Simulation summary

Crystal, Symmetry, Functional, Formation energy from the elements [eV/atom]
Zn₃Se₂Te, P3m1, PET-OMat-S (machine-learned potential), -0.6